Computed values

Q: What does PET-OMAD-S (machine-learned potential) give for Cu1 Ga2 Ta1 (space group No. 123)?
A: The E$_f$ is -0.21 eV per atom.

Task: estimate the rVV10 result for In2Ga2TeSe2S (space group Cm).
Answer: E$_f$ -0.47 eV per atom

Q: What does BEEF-vdW give for MgZrZn2 (space group Amm2)?
A: The E$_f$ is -0.15 eV per atom.

Q: What does PBEsol give for Cd1 K1 Sb1 (space group No. 129)?
A: The E$_f$ is -0.39 eV per atom.

Task: estimate the PET-OMat-S (machine-learned potential) result for Ge1 Ir1 La1 (space group No. 109).
Answer: E$_f$ -0.83 eV per atom

Task: estimate the HSE06 result for Cu1 Sc1 Se3 Zn1 (space group No. 8).
Answer: E$_f$ -1.06 eV per atom

Q: What does vdW-DF3-opt2 give for Ge4 P4 Ru1 (space group No. 1)?
A: The E$_f$ is -0.23 eV per atom.

Q: What does PBEsol give for CoMg (space group Pm-3m)?
A: The E$_f$ is 0.32 eV per atom.

Q: What does r2SCAN give for Au4 Zr1 (space group No. 87)?
A: The E$_f$ is -0.45 eV per atom.

Q: What does r2SCAN+D3(BJ)-ATM give for Au1 Cu1 (space group No. 166)?
A: The E$_f$ is 0.04 eV per atom.
Experiment gives Au1 Cu1 (phase not stated) a formation enthalpy of -4.46 kcal/mol (298.15 K).

Q: What does r2SCAN+D3(BJ)-ATM give for Bi1 Ca1 O3 (space group No. 146)?
A: The E$_f$ is -2.06 eV per atom.

Task: estimate the PET-OMat-S (machine-learned potential) result for ordered CdS$_{0.2}$Se$_{0.8}$ (space group No. 160).
Answer: E$_f$ -0.62 eV per atom

Task: estimate the SevenNet-0 (machine-learned potential) result for Al1 Hf4 N2 Zn1 (space group No. 187).
Answer: E$_f$ -1.07 eV per atom

Task: estimate the r2SCAN result for Ga1 Nb6 Ti1 (space group No. 38).
Answer: E$_f$ -0.11 eV per atom

Task: estimate the r2SCAN result for ordered HfTa$_{0.5}$Nb$_{0.5}$C$_2$ (space group No. 25).
Answer: E$_f$ -0.95 eV per atom

Q: What does r2SCAN give for ordered Ta$_{0.5}$Nb$_{0.5}$As$_{0.25}$P$_{0.75}$ (space group No. 25)?
A: The E$_f$ is -0.98 eV per atom.

Q: What does r2SCAN+rVV10 give for Al2 O6 Sn1 Zn1 (space group No. 164) (remark: doubtful: it includes the strain energy of another functional's geometry)?
A: The E$_f$ is -2.44 eV per atom.

Q: What does PET-OMat-S (machine-learned potential) give for Au1 Pd2 (space group No. 71)?
A: The E$_f$ is -0.07 eV per atom.

Q: What does HSE06 give for Pd2 Ta1 W1 (space group No. 99)?
A: The E$_f$ is -0.14 eV per atom.

Task: estimate the PBEsol result for Ag8 In1 (space group No. 139).
Answer: E$_f$ -0.03 eV per atom

Task: estimate the r2SCAN+rVV10 result for As1 K1 P2 Zn4 (space group No. 123) (remark: doubtful: it includes the strain energy of another functional's geometry).
Answer: E$_f$ -0.35 eV per atom

Q: What does r2SCAN give for I1 Lu1 Mo1 O4 (space group No. 12)?
A: The E$_f$ is -2.50 eV per atom.

Task: estimate the vdW-DF3-opt2 result for Cs2Y2MgZnSe6 (space group Amm2).
Answer: E$_f$ -1.55 eV per atom

Task: estimate the PET-OMat-S+D3(BJ) (machine-learned potential) result for Ga5 In1 Sb7 Sc1 (space group No. 160).
Answer: E$_f$ -0.09 eV per atom